PBE0-D3(BJ)//ωB97X-D3(BJ) predicts that the reactant complex of the gas-phase ligand exchange ScCp2Cl + Al(CH3)3 → Sc(CH3)Cp2 + Al(CH3)2Cl (singlet) (remark: not checked against measurements) has a relative enthalpy at 298 K (vs. separated reactants) of -32.2 kJ/mol.
r2SCAN on HSE06 geometries predicts that the O vacancy next to substitutional Sc on the Zr site (VO–ScZr) in monoclinic zirconia (P2_1/c) (charge 0, spin 1/2, on the O site with 3 Zr at a mean 2.09 Å, about C1 symmetry, nucleus: O with 2 Zr at 2.03 to 2.06 Å and 1 Sc at 2.13 Å, 3.62 Å from the atom with the most spin) has a nuclear quadrupole coupling constant of ¹⁷O of 0.85 MHz and a local spin population from Voronoi analysis of 0.033 electrons.
LC-ωPBE-D3(BJ)/SMD//B3LYP-D4 gives the aqueous cleavage of the Si-O bond of Si-OH at a corner of the cage Si4O6, whose other corners bear H (a cluster model of SiO2) by water (3 further explicit waters, in pure water, associative path) (remark: this method missed its lab check) a ΔG of the reactant complex vs. separated reactants (25 °C) of 13.4 kJ/mol, a ΔG_TS1 relative to the sum of the isolated reactants (Si–O bond making, T = 25 °C) of 40.2 kJ/mol, a relative free energy ΔG of the adduct IM1 at 25 °C (separated reactants taken as zero) of 22.6 kJ/mol, a G(INT2, adduct) − G(separated reactants) at 25 °C of 46.0 kJ/mol, a G(INT3, adduct) − G(separated reactants) at 25 °C of 23.5 kJ/mol and a TS4 Gibbs energy ΔG referenced to the separate reactants at 25 °C (Si–O bond rupture) of 34.2 kJ/mol.
r²SCAN predicts that Al substituting for Hf at the I2 intrinsic stacking fault on (0001) in hafnium (P6_3/mmc) (remark: this method missed its lab check) has a Δγ per 1% of sites (dilute random solution estimate) of -16.0 mJ/m².
DD-r2SCAN predicts that the Mg vacancy (VMg) in magnesium oxide (net spin 1 μB at charge -1 and 0 μB at charge -2) (remark: such values missed their lab check) has a classical (Franck-Condon) emission energy for radiative electron capture at charge -1 of 4.79 eV, a vertical photoionisation energy for electron release from charge state -2 of 7.86 eV, an E_em for hole capture at q = -2 (vertical, if radiative) of 0.76 eV and an E_opt (vertical), hole photoionization to the valence band from charge -1 of 3.83 eV.
TASK on r2SCAN geometries predicts that Nb-substituted R3m InGaZnO4 (In-site fraction 6.25%, dopant density 7.7×10²⁰ cm⁻³) (crystal with Ga and Zn in separate layers, periodic array of neutral dopants, at the undoped r2SCAN lattice, site symmetry 3m, no spin-orbit coupling) (remark: not checked against measurements; another form is close in energy, and other methods may prefer it; the band is ill-defined, so it's taken as rigid; dopant states pin the Fermi level, so the carrier count is an estimate) has a penetration of the Fermi level into the conduction band of 0.822 eV.
binary-encounter-Bethe (BEB) theory on G0W0 levels//ωB97X-D3(BJ) predicts that gaseous S(OH)(OtBu) (name: (tert-butoxo)(hydroxo)sulfur) (remark: this method missed its lab check) has a maximum total ionisation cross section by electron impact of 18.8 Å².
PBEsol (partly with r2SCAN force constants) + T-matrix and Boltzmann transport gives a substitutional Nb dopant (NbGe) in germanium (charge +1, Nb relaxed off the site, like an interstitial beside a vacancy, no free-carrier scattering, 1e20 defects/cm³) (remark: the same calculation in r2SCAN missed its lab check on dopants that give free carriers; rough, as its electronic state depends on the k-points; the host's gap nearly or wholly closes in this functional; rough, as an atom is too loosely held to be harmonic; the force constants are rough; sensitive to a small gap between the defect's levels) a ⟨τ_ph-def⁻¹⟩ at 0.5 THz (mass difference only) of 0.0011 ns⁻¹, a ⟨τ_ph-def⁻¹⟩ at 1 THz (mass difference only) of 0.022 ns⁻¹, a ⟨τ_ph-def⁻¹⟩ at 1.5 THz (mass difference only) of 0.24 ns⁻¹, a ⟨τ_ph-def⁻¹⟩ at 2 THz (mass difference only) of 2.0 ns⁻¹, a ⟨τ_ph-def⁻¹⟩ at 3 THz (mass difference only) of 2.1 ns⁻¹ and a ⟨τ_ph-def⁻¹⟩ at 4 THz (mass difference only) of 0.62 ns⁻¹.
RPBE//rev-vdW-DF2 predicts that the reaction Co(iPr-amd)* → Co(CH3CH(CH3)NC(CH2)NCH(CH3)CH3)* + H* on Co/Si-terminated CoSi2(110) (iPr-amd: N,N'-diisopropylacetamidinate) (remark: this method puts whole depositions too far uphill) has a reaction energy for separately adsorbed reactants and products of 0.87 eV.
r²SCAN gives an interstitial Au atom (Au(i)) in tantalum diboride (P6/mmm) (remark: not checked against measurements; the ideal crystal is unstable in this method; it pushes an atom of B off its site) an E_sol(Au) vs. bulk Au of 8.91 eV.
rev-vdW-DF2 predicts that the reaction Co(iPr-amd)2(g) + SiH3N(CH3)2(g) → CoSi(s) + CH3NCH2(g) + 4 CH3CCH(g) + 2 CH3CN(g) + 8 H2(g) + N2(g) (iPr-amd: N,N'-diisopropylacetamidinate) (remark: this method missed its lab check, putting depositions too far uphill) has an electronic reaction energy ΔE_r of 12.66 eV, a ΔG_rxn (200 °C, each gas at 1 bar) of 0.69 eV, a ΔG_rxn (300 °C, each gas at 1 bar) of -1.35 eV and a ΔG_rxn (400 °C, each gas at 1 bar) of -3.41 eV.
PBEsol at r2SCAN's lattice predicts that interstitial Al in wurtzite AlN (P63mc) (charge -1, C1 symmetry, atom: the defect's Al, with 2 N and 5 Al as neighbours) (remark: the structure may be metastable in r2SCAN; the structure changed as it relaxed) has an ω_E (stiffest axis, all other atoms clamped) of 566 1/cm.
r²SCAN predicts that a Zn atom (bonded to 4 O at 1.97 to 2.15 Å) in a-GaZnO (Ga:Zn = 1:5) (defect-free, quenched sample 5) (remark: such values missed their lab check; a learned potential made the glass) has a zinc-67 quadrupolar coupling C_Q of 28.6 MHz and a η_Q of 0.50.
harmonic transition-state theory on optB88-vdW//rev-vdW-DF2 predicts that the dissociation of adsorbed SiH(CH3)3 into adsorbed Si(CH3)3 and H on Br-precovered Mo(110) (5.3 Br atoms per nm²) (1.12 nm² cell) (remark: the same calculation in rev-vdW-DF2 missed its lab check on clean surfaces' barriers; the layer rearranges into a higher form than its reference, and a lower one may exist; may be too fast, as any rise to the separated fragments isn't counted) has a log10 of the forward rate constant in s⁻¹ at 200 °C of 9.2, a log10 of the forward rate constant in s⁻¹ at 300 °C of 9.6 and a log10 of the forward rate constant in s⁻¹ at 400 °C of 9.9.
r²SCAN predicts that an interstitial F atom next to substitutional Mn on the Ga site (F(i)–Mn(Ga)) in gallium nitride (in its lowest form at each charge) (remark: not checked against measurements) has an algebraically smallest eigenvalue of P_ij, the elastic dipole tensor, in the 0 charge state (positive if the crystal expands) of 5.4 eV, a middle principal value of the elastic dipole tensor P_ij at q = 0 (positive = expands the crystal) of 7.6 eV and an elastic dipole tensor, max. principal value (q = 0, > 0 for expansion) of 12.1 eV.
r²SCAN gives substitutional C on the Si site next to substitutional B on the Si site (CSi–BSi) in β-silicon nitride (P6_3/m) (net spin 1 μB at charge 0 and 0 μB at charge -1, in a metastable form at charge -1) (remark: the pair isn't bound at some charges; such barriers missed their lab check, and real ones can be far lower) a classical barrier for electron capture at charge state 0 (configuration-coordinate diagram) of 2.41 eV.
PBEsol ΔSCF on r2SCAN+rVV10 geometries gives a Si atom (bonded to 3 C and N; one of 2 alike) of intact adsorbed SiMe3(NHSiMe3) on clean NiSi(010) (Pnma setting, b the shortest axis) (coverage 0.44 per nm²) (remark: not checked against measurements; the thin slab distorts; the surface is metastable, as it has a lower form; at best metastable, as a reacted form is lower) a core-level Si 2p3/2 binding-energy shift (relative to Si bonded to N and 3 C in gaseous SiMe3(NHSiMe3), after adding the adsorbate-free surface's work function) of 0.40 eV.
PBEsol predicts that the band of the bend of OH bonded to Hf and Si (one mode per cell) at the reacting site after the step O-H* + Hf(OEt)4 → O-Hf(OEt)3* + EtOH on α-cristobalite SiO2(101) surface with 4.9 single silanol groups per nm² (1.6 nm² cell) (remark: not checked against measurements; the product may have lower forms; rough, from few k-points) has an in-plane IR intensity per cell (x + y) of 290 km/mol.
ωB97M-V//ωB97X-D3(BJ) gives the gas-phase dissociative ionization e⁻ + Ta(NtBu)(NMe2)3 → Ta(NtBu)(NMe2)2 + NMe2⁺ (rearranged) + 2 e⁻ (remark: not checked against measurements) an E_th (thermochemical, 0 K) of 9.75 eV.
RPBE gives Y in fcc Cu at the Σ = 11 symmetric tilt boundary, GB plane (113), rotation axis [1-10] (one solute atom per 0.85 nm²) (remark: the same calculation in r2SCAN missed its lab check) a solute binding energy at the most stable site relative to a substitutional site in bulk Cu, negative if bound of -0.54 eV.
harmonic transition-state theory on optB88-vdW//rev-vdW-DF2 gives scission of surface-bound RuH2(PF3)4 into surface-bound RuH2(PF3)3 and PF3 on the Al/Ru termination of RuAl(110) (remark: the same calculation in rev-vdW-DF2 missed its lab check on barriers; only an estimate, as no saddle converged) a base-10 logarithm of the per-site reverse rate constant in s⁻¹ at 300 °C and unit coverages of -13.7 and a log10 γ at 300 °C, γ = reaction probability per gas-surface collision of 0.0.
LDA + Landauer transport predicts that Mn in fcc Ir (at the Σ3 (112)[1-10] STGB) (substituting for Ir, 1.38 solute atoms per nm²) (remark: the same calculation in r2SCAN missed its lab check on pure metals' clean boundaries; what a magnetic solute adds depends strongly on the functional; may not be converged) has an AR_↑ of 1.15 fΩ m² and a spin-down specific resistance of 1.24 fΩ m².
r²SCAN gives C-substituted BAs (F-43m, As-site dopant fraction 3.12%, dopant concentration 1.1×10²¹ cm⁻³) (periodic array of neutral dopants, at the undoped r2SCAN lattice, no spin-orbit coupling) (remark: not checked against measurements) a Fermi level depth below the valence band maximum (undoped host, rigid-band approximation, same hole concentration) of 0.391 eV and a D(E_F) for rigid bands of the pure host at matched hole density of 4.7e+21 per eV per cm³.
rev-vdW-DF2 gives Mn_4/InP(110) (clean surface) (lowest form found, unreacted with the surface) (remark: the same calculation in r2SCAN+rVV10 missed its lab check; an atom lies within the surface; includes a change of depth between the clusters; rests on an intact structure that is metastable against reacting with the surface; its magnetic state differs between methods) a dissociation energy into adsorbed 2-atom and 2-atom clusters of 1.18 eV.
PBEsol ΔSCF on r2SCAN+rVV10 geometries predicts that an N atom (bonded to C and N, and to Co of the surface) of intact adsorbed 1,2,4-triazole on clean Co(0001) surface (coverage 1.19 per nm²) (remark: not checked against measurements) has a core-level N 1s binding-energy shift (relative to N bonded to C and N in gaseous triazole, after adding the adsorbate-free surface's work function) of -0.53 eV.
optB86b-vdW gives a bilayer of GaSe-type Ga2SeTe (Se-Ga-Ga-Te from the bottom) on SnSe2 sliding from AbC AbbA to AbC BccB stacking (sites lettered from the bottom, anions in capitals, strained to a common lattice) (remark: not checked against measurements; rough, as the gap is nearly or fully closed; sensitive to the choice of valence shells) an interlayer binding energy (in AbC AbbA stacking) of 19.98 meV/Å², a per-cell sliding energy barrier out of AbC AbbA stacking of 26.03 meV per unit cell, an area-normalised sliding barrier out of AbC AbbA stacking of 1.993 meV Å⁻², a ΔE_s per unit cell, starting from AbC BccB stacking of 13.72 meV per unit cell and a peak interlayer shear stress (out of AbC AbbA stacking) of 411 MPa.
HSE06 gives a zinc–tellurium divacancy (VZn–VTe) in zinc telluride (in its lowest form at each charge) (remark: not checked against measurements) a relaxation volume in charge state 0 of 3.7 Å³, a slope of the defect formation energy versus biaxial strain in the (001) plane (tensile positive) for charge state 0 of -10 meV/%, a strain sensitivity of the defect formation energy under [110] uniaxial tensile stress, signed minimum over orientations (q = 0) of -13 meV/% and a highest slope of formation energy vs. tensile strain among defect orientations, uniaxial stress along [110], charge 0 of 3 meV/%.
r²SCAN predicts that Ge on Y's site next to Zr on Y's site in cubic Y2O3 (Ia-3) (charge 0, on the Y site with 6 O at 2.28 Å and the Y site with 6 O at 2.25 to 2.33 Å) has an average net Bader charge of 2 oxygen atoms at a distance of 1.6 Å from the defect centre of -1.38 e, a net Bader charge of one oxygen atom located 2.6 Å from the centre of the defect of -1.43 e, a net Bader charge of one yttrium atom located 2.9 Å from the centre of the defect of 2.21 e, a net Bader charge of one oxygen atom located 3.0 Å from the centre of the defect of -1.45 e, a net Bader charge of one oxygen atom located 3.1 Å from the centre of the defect of -1.44 e and a net Bader charge of one oxygen atom located 3.3 Å from the centre of the defect of -1.42 e.
r²SCAN predicts that interstitial Si near the interface of SiO2 on Si3N4 (2.3 Å into the amorphous Si3N4 from interface 1, bonded to 2 N at charge +2, bonded to 1 N + 3 Si at charge -2) (remark: one site in one model; shallow levels aren't counted; includes a wider rearrangement of the stack; its rebonding leaves an atom further out short of a bond; the defect moves or rebonds away from this site) has a stable defect charge at E_F − E_V = 0, with E_V that of a-Si3N4 of 2 e and a stable charge state at the CBM of amorphous Si3N4 of -2 e.
r2SCAN+rVV10 predicts that InMe3 adsorbed on bare Si(111), with adatoms and rest atoms (2×2) (coverage 0.65 per nm², reacted: split into InCH3 (on Si) and 2 × CH3 (on Si), 2 In-C bonds opened) (remark: this method missed its lab check; other products may be lower) has a ΔE_ads, reactive, from the gas phase (exothermic < 0) of -4.40 eV.
PBEsol on rescaled r2SCAN geometries gives an isolated 1.32 nm thick (110) slab of Al3Os2 (I4/mmm) (6 atomic layers, 300 K, current along [1-1-1]) (remark: not checked against measurements) a ballistic conductance per unit width of 7.61 G₀/nm, a Sharvin conductance per unit area of 0.448 ×10¹⁵ S/m², a ballistic conductance per area normalized to the bulk value of 1.44 and a CRTA conductivity divided by the bulk value at identical τ of 1.06.
LAK with a full core hole on r2SCAN geometries gives the mean spectrum of 8 random O atoms in amorphous indium gallium zinc oxide with an atomic ratio of In:Ga:Zn = 2:3:1 (defect-free, quenched sample 2, 1 eV broadening, energy scale calibrated to ZnO's measured peak) (remark: not checked against measurements; a learned potential made the glass) a σ_peak (O K-edge absorption, 1st of 2 peaks) of 1.00 Mb and a σ_peak (O K-edge, 2nd of 2 peaks) of 0.80 Mb.